Simulation summary

When a Ba monovacancy in PtSm₂BaO₅ in P4/mbm, no. 127 is calculated with r2SCAN with HSE06 band edges (remark: further charges may be stable; 4f levels left out), the transition level above valence band (-1/-2) is 0.84 eV and the transition level below conduction band (-1/-2) is 3.06 eV. When diffusion of interstitial Cu in α-quartz GeO₂ (q = +1) is calculated with r2SCAN (remark: this method missed its lab check), the migration barrier (along [0 0 1]) is 0.23 eV. We ran r2SCAN on the AgSr₄F₁₀(011̄8) surface in R3̄m, no. 166 (terminated by F over F and Sr, from the bulk band edges) and found that its ionization potential is 6.0 eV. We ran HSE06 on a S self-interstitial in Sr₄Se₃S in P4/mmm, no. 123 and found that its transition level above valence band (+1/0) is 0.06 eV, its transition level below conduction band (+1/0) is 3.04 eV, its transition level above valence band (0/-2) is 2.92 eV and its transition level below conduction band (0/-2) is 0.18 eV. We ran r2SCAN with HSE06 band edges on an In-for-Cd substitution in ZnCd₂S₃ in Imm2, no. 44 and found that its transition level above valence band (+1/0) is 2.34 eV and its transition level below conduction band (+1/0) is 0.03 eV. We ran r2SCAN on the defect spinel Ti₃Zn₂O₈(100) surface (terminated by Zn over TiO₄, from the bulk band edges) and found that its ionization potential is 7.2 eV. We ran r2SCAN with HSE06 band edges on an O monovacancy in SbO₂F in Cc, no. 9 (site 4a at 0.07 0.08 0.75) (remark: further charges may be stable) and found that its emission width at 300 K (hole capture at charge 0) is 0.61 eV. We ran r2SCAN on the rock-salt GeSe(311) surface in Fm3̄m, no. 225 (terminated by half a layer of Ge over Se) and found that its tensile surface stress averaged over directions is -0.5 N/m.